According to r2SCAN molecular dynamics, the recoil ejection of F from the surface of fluorinated anatase TiO2(101), with 5.2 terminal F and 5.2 bridging F per nm² (outermost F coordinated to 1 Ti of the surface, one run after a 6.392 eV kick straight out along the normal, lateral cell area 1.16 nm², 0 K) has an outward normal displacement of F at t = 7.02 fs of 0.53 Å, an outward normal displacement of F at t = 15.72 fs of 1.06 Å, an outward normal displacement of F at t = 27.25 fs of 1.58 Å, an outward normal displacement of F at t = 39.7 fs of 2.02 Å and an outward normal displacement of F at t = 57.43 fs of 2.53 Å.
At the r2SCAN-D4/SMD//B3LYP-D4 level, Ge-H bond breaking of GeH(SiH3)2-H, modeling SiGe, by HF together with H3O⁺ in aqueous medium (1 M pre-complexed etchant, +3 explicit H2O, direct reaction, no adduct formed) (remark: this method missed its lab check; the change with temperature is unreliable; ωB97M-V's barriers for Ge and SiGe are far above those from measured etch rates) shows a log10 of the per-bond transition state theory rate in s⁻¹ at 80 °C with 1 M preformed etchant complex of -7.1.
According to DFT (r2SCAN), a Li interstitial defect next to a Sr-for-Hf substitution in monoclinic HfO2 (spin magnetic moments of 0 and 1 μB in charge states +1 and 0, respectively) (remark: one charge is never the lowest (negative U); the host also self-traps holes; such energies were too low in their lab check) has a vertical optical ionization energy, hole to the valence band, initial charge state +1 of 4.44 eV.
According to LAK on r2SCAN geometries, an In atom (bonded to 5 O; 3.69 Å from the defect) at interstitial H (charge -1; as H on metal; nearest metals Ga at 1.7 Å, Zn at 2.2 Å, In at 2.2 Å, Zn at 2.8 Å and In at 3.1 Å) in amorphous In-Ga-Zn oxide (In:Ga:Zn = 1:1:2) (remark: such values missed their lab check, which had only other elements; a learned potential made the glass; usually not the lowest form at this charge) has a C_Q(¹¹⁵In) of 266 MHz.
According to DFT (r2SCAN), a F interstitial defect in zeta-Nb2O5 (remark: this charge state isn't settled) has a d_min(F–Nb), q = +5 of 2.01 Å.
At the HSE06 on r2SCAN+rVV10 geometries level, wz-ZnO:Li,Sc with 4.17% Li and 4.17% Sc as percentages of all cation sites (zero stress, single Zn44Li2Sc2O48 SQS, lowest-energy unconstrained switching path found, 48 f.u. reversed) (remark: not checked against measurements) shows a ferroelectric switching barrier of 50.4 meV per formula unit.
According to PBEsol ΔSCF on r2SCAN+rVV10 geometries, an O atom (bonded to 3 Si of the surface) of adsorbed atomic O on bare 4H-SiC(11-20) (at a coverage of 0.93/nm²) (remark: a bond of the surface opens) has an O 1s core ionization energy (relative to the vacuum level of the surface with no adsorbate, calibrated using one experimental peak) of 537.83 eV.
According to r2SCAN+rVV10, an O vacancy near the interface of SiO2 on the polar faces of 4H-SiC (5.2 Å into the amorphous SiO2 from interface 1, the Si face, (0001), of 4H-SiC against SiO2, total charge 0, reaction: Si-Si + a free H atom → Si• + H-Si, or a bridge of H) (remark: one path at one site in one model; the start is hardly a minimum; the climb out of an intermediate well exceeds this barrier; more than one step, with one saddle converged; not checked against measurements) has an activation barrier in the forward direction of 0.03 eV.
According to HSE06 (partly with r2SCAN force constants) + T-matrix and Boltzmann transport, a Ni interstitial defect in ZnO (q = +2, 2 unpaired e⁻, directional avg., excl. free-carrier scattering) (remark: the same calculation in r2SCAN missed its lab check on dopants that give free carriers; the defect's scattering is probably a little low; leaves out scattering by the defect's spin or reorientation) has a defect density required to reduce the lattice thermal conductivity by 10% at 300 K of 1.3e+19 cm⁻³ and a defect density required to reduce the lattice thermal conductivity by 50% at 300 K of 2e+20 cm⁻³.
At the LAK on r2SCAN geometries level, an H atom (neighbours Ga at 1.58 Å (which has 3 O), Zn at 1.76 Å (3 O); nearest O at 2.44 and 2.60 Å) at an O vacancy holding one H (charge 0; as H on metal; the missing O was bonded to 2 Ga and 1 Zn; nearest metals Ga at 1.8 Å, Ga at 1.8 Å, Zn at 1.9 Å, Zn at 3.3 Å and Zn at 3.4 Å) in amorphous Ga-Zn-O with Ga:Zn = 1:5 (remark: not checked against measurements; a learned potential made the glass; it may ionize in a larger cell; this form is never the stable one in HSE06) shows a ¹H isotropic hyperfine coupling constant of 110 MHz, a smallest-magnitude eigenvalue of the ¹H hyperfine matrix of 105 MHz, an A_mid(¹H) (hyperfine principal value of intermediate magnitude) of 106 MHz and a ¹H HFCC (largest-magnitude principal component) of 118 MHz.
At the HSE06 on r2SCAN geometries level, an In atom (neighbours O at 2.06, 2.14, 2.26, 2.27, 2.32 and 2.40 Å; nearest metal In at 3.19 Å; 5.8 Å from the defect) at an O vacancy holding one H (charge 0; as H on metal; the missing O was bonded to 4 In; nearest metals In at 2.4 Å, In at 2.5 Å, In at 2.5 Å, In at 2.5 Å and In at 2.6 Å) in glassy In2O3 (remark: not checked against measurements; a learned potential made the glass; it may ionize in a larger cell; this method's Ga and In couplings were 30 to 70% too small in two measured radicals; the isotropic part lacks core polarization; this form is never the stable one in HSE06) shows an A_iso(¹¹⁵In) of 85.0 MHz, a principal hyperfine parameter Aii of ¹¹⁵In (smallest in magnitude) of 82.0 MHz, a ¹¹⁵In A-tensor principal value (middle by absolute value) of 83.0 MHz and a ¹¹⁵In A-tensor principal value (largest by absolute value) of 88.0 MHz.
According to DFT (r2SCAN), an O atom (bonded to 1 In and 2 Ga; 3.40 Å from the defect) at an O vacancy holding two H (charge +2; as one H on metal and a hydroxyl; the missing O was bonded to 3 Ga; nearest metals Ga at 1.8 Å, Ga at 2.3 Å, Ga at 2.7 Å, Ga at 3.0 Å and Ga at 3.0 Å) in amorphous In-Ga-O with In:Ga = 1:2 (remark: such values missed their lab check; a learned potential made the glass) has a C_Q(¹⁷O) of 5.48 MHz and a quadrupolar asymmetry parameter ηQ of 0.29.
At the DFT (r2SCAN) level, substitutional Re in Ge (minimum-energy configuration at every charge state) shows an isotropic elastic dipole in charge state -1 with the Fermi level at the VBM (positive for lattice expansion) of -0.1 eV.
According to HSE06 (partly with r2SCAN force constants) + T-matrix and Boltzmann transport, a Ge-for-Zr substitution in monoclinic ZrO2 [P2_1/c] (1 × 10²⁰ neutral defects per cubic centimeter) (remark: the same calculation in r2SCAN missed its lab check; the host's anharmonic force constants fit less well than usual) has an average inverse relaxation time for phonon-defect scattering at 1.5 THz (mass term only) of 0.020 ns⁻¹, an average inverse relaxation time for phonon-defect scattering at 2 THz (mass term only) of 0.065 ns⁻¹, an average inverse relaxation time for phonon-defect scattering at 3 THz (mass term only) of 0.46 ns⁻¹, an average inverse relaxation time for phonon-defect scattering at 4 THz (mass term only) of 1.7 ns⁻¹, an average inverse relaxation time for phonon-defect scattering at 6 THz (mass term only) of 5.8 ns⁻¹ and an average inverse relaxation time for phonon-defect scattering at 8 THz (mass term only) of 6.0 ns⁻¹.
At the RPBE ΔSCF on r2SCAN+rVV10 geometries level, a surface Si atom (bonded to Si and 4 Ti, and to Ta of the adsorbate; 0.1 Å below the adsorbate-free surface's top heavy atom; one of 2 alike) beside reacted TaF5 (split into F4Ta (on Si and Ti) and F (on Ti)) on clean C54-TiSi2(001) (at a coverage of 0.64/nm²) (remark: its lab check passed, but had no case like this; the thin slab distorts; the surface is metastable, as it has a lower form; other products may be lower) shows a BE(Si 2p3/2) relative to the Fermi edge with single-line experimental calibration of 99.01 eV and a XPS chemical shift of Si 2p3/2 from the substrate component of -0.07 eV.
According to RPBE//rev-vdW-DF2, the reaction RuH2(PF3)4* → RuH2(PF3)3* + PF3* on Al-terminated RuAl(100) precovered with 4.3 C2H5 per nm² (1.61 nm² cell) (remark: the barrier may be too high, as the path starts above the reactants' lowest state) has an ETS − E(gas-phase reactant) of 3.90 eV.
At the DFT (r2SCAN) level, interstitial Ru in amorphous SrTiO3 (0 charge state, average over supercells) (remark: not checked against measurements; a learned potential made the glass; a lower path may be missing) shows an Em (10 Å, from lowest-energy site) of 2.88 eV.
According to B3LYP-D4/C-PCM, the first transition state in the aqueous cleavage of the Si-O bond of Si(OH)-O at a corner of the cube Si8O12, whose other corners bear H (a cluster model of SiO2) by water (helped by H3PO4) (3 further explicit waters, etchant at 1 mol/L, associative path; at this point: Si-O forms and 2 H transfers) has a Si–O(leaving group) distance of 1.788 Å, an abs(ν_imag) of 482 cm-1, an internuclear distance of the nascent Si–O bond of 1.815 Å and an angle between the incoming and leaving groups at the reaction center of 172 degrees.
According to DD-PBE0 on HSE06 geometries, an Al-site vacancy next to a Si-for-Al substitution in AlN (charge 0, spin 1, about C1 symmetry, nucleus: N with 3 Al at 1.87 to 1.89 Å, with the most spin) has an isotropic hyperfine parameter A_iso of ¹⁴N of 14.5 MHz, a dipolar hyperfine coupling T of ¹⁴N (A∥ = A_iso + 2T) of 18.2 MHz, an e²Qq/h (¹⁴N) of 5.38 MHz and an atomic spin population (Voronoi partitioning) of 0.806 electrons.
According to ωB97X-D3(BJ), gaseous PtCp2⁺ (doublet, cation of: bis(cyclopentadienyl)platinum) has a net atomic charge of platinum in the Hirshfeld scheme of 0.49 e, a net charge on each Cp ligand from Hirshfeld population analysis of 0.25 e, an unpaired spin population on platinum from Hirshfeld analysis of 0.44 and a Hirshfeld spin population on each cyclopentadienyl ligand of 0.28.
At the PBEsol on HSE06 geometries level, an Y-for-Hf substitution next to a F-for-O substitution in hafnon (HfSiO4) (charge -1, spin 1/2, about Cs symmetry, nucleus: O with 1 Si at 1.64 Å and 2 Hf at 2.08 to 2.28 Å, 1.64 Å from the atom with the most spin, mean of 2 alike) (remark: this charge is never the stable one) shows a Fermi contact hyperfine coupling a_iso of ¹⁷O of -55.1 MHz, a uniaxial hyperfine constant b of the oxygen-17 nucleus (A∥ = a + 2b) of -7.70 MHz, an oxygen-17 quadrupole coupling constant (QCC) of 2.82 MHz and an atomic spin population (Voronoi partitioning) of 0.059 electrons.
According to DFT (r2SCAN), W interstitial in hydrogenated amorphous silicon carbonitride (a-SiCN:H, 21 at.% H) (0 charge state, average over supercells) (remark: not checked against measurements; the glass is a bond-switching model; the guest binds to a flaw of the glass in some cells; a lower path may be missing; the glass settles at the lowest site, which raises the barrier) has an Em (10 Å, from lowest-energy site) of 5.44 eV.
At the r2SCAN+rVV10 level, the band of the torsion of OH bonded to Si (one mode per cell) at the reacting site after the step Ge-O-H* + Hf(NMe2)4 → Ge-O-Hf(NMe2)3* + HNMe2 (earlier: GeCl4 binds at O-H and loses Cl as HCl, then H2O replaces the grafted group's Cl with OH, releasing HCl (three times)) on α-cristobalite SiO2(101) with 4.9 single silanols per nm² (1.6 nm² cell) (remark: the product may have lower forms) shows a contrib. of named motion to band of 60 %.
At the DFT (r2SCAN) level, BAs [F-43m] (in compression along [111], other stresses relaxed) shows a d(B–As) of the most stretched bond at compressive strain εc = 22% of 2.068 Å, a d(B–As) of the most stretched bond at compressive strain εc = 23.1% of 2.080 Å, a d(B–As) of the most stretched bond at compressive strain εc = 23.6% of 2.085 Å, a d(B–As) of the most stretched bond at compressive strain εc = 24% of 2.091 Å, a d(B–As) of the most stretched bond at compressive strain εc = 24.5% of 2.098 Å and a d(B–As) of the most stretched bond at compressive strain εc = 25% of 2.106 Å.